Crystal, Space group, Method, Remark, Mixing energy relative to Pb₄SnSe₃Te₂ and Pb₄SnS₃Te₂ in the I4mm structure [meV atom⁻¹]
orthorhombic Pb₈Sn₂SeS₅Te₄, "Amm2, #38", hybrid DFT (HSE06), doubtful: it includes the strain energy of another functional's geometry, 6.245